First-principles data

crystal & symmetry & theory & remark & energy of mixing from Mo3Ir and Mo3Pt in the Pm-3n structure [meV/atom] \\
\hline
intermetallic Mo6IrPt & Pm-3, #200 & DFT-HSE06 & doubtful: it includes the strain energy of another functional's geometry & 8.801 \\